First-principles data

PBEsol gives V6Al2C (space group Immm) an enthalpy of formation of -0.28 eV atom⁻¹.
r2SCAN predicts that HfTiSi2O8 (space group I-4m2) has a volume per atom of 10.2 Å3/atom.
HSE06 gives TaRuIrRh (space group Pmmm) (on the lattice of TaRuIrCo) a density of states within about 0.2 eV of the Fermi energy of 0.419 states/eV per atom and a mean Fermi speed of 7.018 10⁵ m/s.
LDA+SOC gives Zr4BN3 (space group Pm-3m) a density of states within about 0.2 eV of the Fermi energy of 0.323 states/eV per atom.
r2SCAN predicts that In3AlSb4 (space group Amm2) has a minimum optical phonon frequency ω_min at the Γ point (imaginary modes negative) of 34.14 cm^-1, a direction-averaged lattice contribution to the thermal conductivity at 300 K of 12.06 W/(m·K) and an orientation-averaged phonon thermal conductivity at 300 K for isotopically pure material of 12.13 W/(m·K).
PET-MAD-S 1.6 (machine-learned potential) gives MgK2ZnH6 (space group Fm-3m) a Voigt–Reuss–Hill shear modulus of 34.10 GPa, a modulus of elasticity (Hill average) of 81.46 GPa, an elastic tensor component C11 of 69.77 GPa, an elastic tensor component C12 of 31.78 GPa, an elastic tensor component C44 of 50.41 GPa and a highest Gamma-point phonon wavenumber of the calculated cell of 1354 cm^-1.
r2SCAN predicts that CsAcSSe (space group R3m) has an enthalpy of formation of -2.13 eV atom⁻¹.
r2SCAN predicts that GaAl3P3Sb (space group Cm) has a minimum optical phonon frequency ω_min at the Γ point (imaginary modes negative) of 66.72 cm^-1.
r2SCAN predicts that Ca4P2ClI (space group R-3m) has a me* of 0.48 m_e.
LDA predicts that AlBP2 (space group P3m1) (at 6 GPa) has a volume per atom of 14.7 Å3/atom.
LDA gives BiSbAs2 (space group R3m) (+0.5% uniaxial strain along [1-100]) a density of states within about 0.2 eV of the Fermi energy of 0.206 states/eV per atom, a mean Fermi speed of 5.364 10⁵ m/s, an elastic strain energy of 0.141 meV/atom and a uniaxial stress (tension positive) of 0.372 GPa.
HSE06 gives PbTaO3 (space group Pm-3m) a volume per atom of 13.3 Å3/atom.